* AlH<sub>2</sub>(CH<sub>3</sub>) on Al/Cu-terminated θ-CuAl<sub>2</sub>(101): rev-vdW-DF2 (remark: this method missed its lab check) adsorption energy (negative values indicate binding) -1.63 eV, formation energy, ΔE<sub>form</sub>, using solid Al, CH<sub>4</sub> gas and H<sub>2</sub> gas as references -0.04 eV
* PF<sub>3</sub>* dissociation to PF<sub>2</sub>* + F* at the (111) surface of platinum: rev-vdW-DF2 P-F bond length in the transition state (breaking bond) 2.40 Å, magnitude of the imaginary vibrational wavenumber at the saddle point, slab kept rigid 143 cm^-1, Q<sub>ads</sub>^TS (Bader, net) -0.16 e, E<sub>ZPE</sub>(TS) − E<sub>ZPE</sub>(IS) -0.06 eV